Calculated properties

MoOCl3 in P21/c, no. 14, Ta-on-Mo substitution (Ta_Mo), 1 of 8 replaced | LDA | total magnetization of the cell: 7 μ_B | maximum local spin moment: 0.780 μ_B
MnZn3Te4 in P-42m, no. 111, Bi-on-Te substitution (Bi_Te), 1 of 16 replaced | LDA | total magnetization of the cell: 0.996 μ_B | maximum local spin moment: 4.558 μ_B
HfZr2SnS8 in P3m1, no. 156, Br-on-S substitution (Br_S) (site 1 of 8), 1 of 24 replaced | rVV10 (remark: doubtful: the moment doesn't fit the electron count, so bands are partly filled on this k-mesh) | total magnetization of the cell: 0.608 μ_B | maximum local spin moment: 0.059 μ_B
AgCu2PS4 in I-42m, no. 121, Mn-on-Cu substitution (Mn_Cu), 1 of 8 replaced | r2SCAN+rVV10 | total magnetization of the cell: 4 μ_B | maximum local spin moment: 3.721 μ_B